Computed values

At the BEEF-vdW level, TaMoN2 (space group Pmm2) (Pmm2 ordering, 50% unlike pairs) (remark: doubtful: it includes the strain energy of another functional's geometry) shows a relative energy taking the Pmm2 atomic ordering with 17% unlike-species pairs as zero of -11.33 meV per atom.